First-principles data

a-SiO₂ slab with 4.1 surface OH per nm², HfCl4 adsorbed on a full inhibitor layer of butyl(dimethylamino)dimethylsilane (bound by SiMe2(nBu)(NMe2) + H* → SiC6H15* + C2H7N; 2.1 per nm²), less one molecule per cell,, 1.45 nm² cell, gas at 10 Pa / transition-state theory on ωB97M-V//r2SCAN+rVV10 (remark: not checked against measurements; one patch of a glass that a learned potential made; the slab has a lower form; with estimated vibrations) / log10 of the equilibrium fractional coverage by the intact molecule, ignoring reactions (250 °C) -3.8
Ru (0001), bare, NH3 adsorbed on a full inhibitor layer of (dimethylamino)trimethylsilane (bound by SiMe3(NMe2) → SiC5H14N* + ½ H2; 1.9 per nm²), 1.57 nm² cell, gas at 10 Pa / transition-state theory on optB88-vdW//r2SCAN+rVV10 (remark: r2SCAN+rVV10 missed its lab check on layers' densities and losses) / log10 of the equilibrium fractional coverage by the intact molecule, ignoring reactions (250 °C) -5.9
amorphous Al2O3 with 7.2 OH per nm², HfCl4 adsorbed on a full inhibitor layer of acetic acid (bound by AcOH + OH* → C2H3O2* + H2O; 5.4 per nm²), 1.11 nm² cell, gas at 10 Pa / transition-state theory on r2SCAN+rVV10 (remark: not checked against measurements; one patch of a glass that a learned potential made; the reference layer relaxed to a lower form; the slab has a lower form; with estimated vibrations) / log10 of the equilibrium fractional coverage by the intact molecule, ignoring reactions (250 °C) 0.0
amorphous Si₃N₄ with 4.3×10¹⁴ cm⁻² NH₂ and 4.3×10¹⁴ cm⁻² NH, (ethylcyclopentadienyl)(pyrrolyl)ruthenium adsorbed, 1.16 nm² cell, gas at 10 Pa / transition-state theory on rev-vdW-DF2//r2SCAN+rVV10 (remark: not checked against measurements; one patch of a glass that a learned potential made; the slab has a lower form) / log10 of the equilibrium fractional coverage by the intact molecule, ignoring reactions (250 °C) -6.6
W (110), bare, MoCl5 adsorbed on a full inhibitor layer of benzaldehyde (bound by benzaldehyde → C7H5O* + ½ H2; 2.0 per nm²), 1.48 nm² cell, gas at 10 Pa / transition-state theory on optB88-vdW//r2SCAN+rVV10 (remark: not checked against measurements; with estimated vibrations) / log10 of the equilibrium fractional coverage by the intact molecule, ignoring reactions (400 °C) -0.9
a-HfO₂ slab with 6.7 surface OH per nm², (cyclopentadienyl)tris(dimethylamido)hafnium adsorbed on a full inhibitor layer of acetylacetone (enol) (bound by Hacac + OH* → C5H7O2* + H2O; 3.3 per nm²), 1.19 nm² cell, gas at 10 Pa / transition-state theory on optB88-vdW//r2SCAN+rVV10 (remark: not checked against measurements; one patch of a glass that a learned potential made; with estimated vibrations) / log10 of the equilibrium fractional coverage by the intact molecule, ignoring reactions (250 °C) -6.5
bare cubic TaN(100), distorted, bis(2,4-dimethylpentadienyl)ruthenium adsorbed, 1.54 nm² cell, gas at 10 Pa / transition-state theory on rev-vdW-DF2//r2SCAN+rVV10 (remark: not checked against measurements; includes a rearrangement of the surface; its electronic state is in doubt; the adsorbed molecule has a nearly broken bond; the ideal slab's distortion is peculiar to this cell) / log10 of the equilibrium fractional coverage by the intact molecule, ignoring reactions (250 °C) 0.0
hydroxyl-covered hexagonal La₂O₃(0001) (OH coverage 10.0 nm⁻²), HfCl4 adsorbed, 1.20 nm² cell, gas at 10 Pa / transition-state theory on rev-vdW-DF2//r2SCAN+rVV10 (remark: not checked against measurements; includes a rearrangement of the surface; the slab has a lower form; the surface has many forms, and lower ones may exist) / log10 of the equilibrium fractional coverage by the intact molecule, ignoring reactions (250 °C) 0.0
hydroxylated m-ZrO₂(1̄11), bridging OH coverage 4.5 nm⁻², HfCl4 adsorbed on a full inhibitor layer of butanal (bound by butanal + H* → C4H9O*; 3.0 per nm²), less one molecule per cell,, 1.33 nm² cell, gas at 10 Pa / transition-state theory on r2SCAN+rVV10 (remark: not checked against measurements; with estimated vibrations) / log10 of the equilibrium fractional coverage by the intact molecule, ignoring reactions (250 °C) 0.0
Cu2O(100) with 5.6 bridging OH per nm² (a model of copper's native oxide), bis(ethylcyclopentadienyl)ruthenium adsorbed on a full inhibitor layer of bis(dimethylamino)dimethylsilane (bound by SiMe2(NMe2)2 + H* → SiC4H12N* + C2H7N; 1.4 per nm²), 1.43 nm² cell, gas at 10 Pa / transition-state theory on rev-vdW-DF2//r2SCAN+rVV10 (remark: not checked against measurements; with estimated vibrations) / log10 of the equilibrium fractional coverage by the intact molecule, ignoring reactions (250 °C) -8.6
disordered RuO₂/Ru(0001) with 3.8 OH nm⁻², a stand-in for ruthenium's native oxide, pyridine adsorbed, 1.57 nm² cell, gas at 10 Pa / transition-state theory on rev-vdW-DF2//r2SCAN+rVV10 (remark: not checked against measurements; includes a rearrangement of the surface; its electronic state is in doubt; one patch of a glass that a learned potential made) / log10 of the equilibrium fractional coverage by the intact molecule, ignoring reactions (250 °C) -1.1
clean TiN(100) surface, MoOCl4 adsorbed on a full inhibitor layer of butylphosphonic acid (bound by BuPO3H2 → PC4H10O3* + ½ H2; 5.6 per nm²), 1.78 nm² cell, gas at 10 Pa / transition-state theory on rev-vdW-DF2//r2SCAN+rVV10 (remark: not checked against measurements; each molecule is taken to wait as the bound ion; the adsorbed precursor is ionized, so this holds only at about one per cell; with estimated vibrations) / log10 of the equilibrium fractional coverage by the intact molecule, ignoring reactions (400 °C) -4.7
p(2×2) asymmetric-dimer structure of clean Si₀.₅Ge₀.₅(100), AsH3 adsorbed, 1.22 nm² cell, gas at 10 Pa / transition-state theory on rev-vdW-DF2//r2SCAN+rVV10 (remark: not checked against measurements; one random arrangement of the alloy) / log10 of the equilibrium fractional coverage by the intact molecule, ignoring reactions (250 °C) -4.9
Si(100)-(2×1), with one OH and one H on each dimer, and every OH on the same side of the row, aniline adsorbed, 1.18 nm² cell, gas at 10 Pa / transition-state theory on rev-vdW-DF2//r2SCAN+rVV10 (remark: not checked against measurements) / log10 of the equilibrium fractional coverage by the intact molecule, ignoring reactions (250 °C) -7.1
a-TiO₂ slab with 4.1 surface OH per nm², bis(ethylcyclopentadienyl)ruthenium adsorbed on a full inhibitor layer of acetic acid (bound by AcOH + OH* → C2H3O2* + H2O; 4.1 per nm²), 1.46 nm² cell, gas at 10 Pa / transition-state theory on HSE06-D3(BJ)//r2SCAN+rVV10 (remark: not checked against measurements; one patch of a glass that a learned potential made; with estimated vibrations) / log10 of the equilibrium fractional coverage by the intact molecule, ignoring reactions (250 °C) -4.2
Cu (111), bare, H2O adsorbed on a full inhibitor layer of pivalic acid (bound by tBuCOOH → C5H9O2* + ½ H2; 3.4 per nm²), 1.48 nm² cell, gas at 10 Pa / transition-state theory on optB88-vdW//r2SCAN+rVV10 (remark: r2SCAN+rVV10 missed its lab check on layers' densities and losses) / log10 of the equilibrium fractional coverage by the intact molecule, ignoring reactions (250 °C) -3.0
Mo (110), bare, H2 adsorbed on a full inhibitor layer of 1,3-dimethylimidazol-2-ylidene (bound by IMe → C5H7N2* + ½ H2; 2.6 per nm²), 1.54 nm² cell, gas at 10 Pa / transition-state theory on r2SCAN+rVV10 (remark: this method missed its lab check on layers' densities and losses) / log10 of the equilibrium fractional coverage by the intact molecule, ignoring reactions (250 °C) -7.5
a-InGaZnO₄ slab with 6.9 surface OH per nm², butanethiol adsorbed, 1.16 nm² cell, gas at 10 Pa / transition-state theory on ωB97M-V//r2SCAN+rVV10 (remark: not checked against measurements; one patch of a glass that a learned potential made; the slab has a lower form) / log10 of the equilibrium fractional coverage by the intact molecule, ignoring reactions (250 °C) -5.6